Computed values

r2SCAN+D3(BJ) gives cubic K2YO6I (Fm-3m) a mean atomic volume of 13.8 Å³ per atom.
PBEsol predicts that Zr3Pt3AlGa2 (Amm2) has a mean separation ⟨d⟩ between aluminum and its 4 closest neighbors of 2.584 Å.